DFT results

We ran r²SCAN+rVV10 on Ni3Mg2Si Laves phase and found that its G-modulus is 85 GPa and its Young's modulus E is 214 GPa.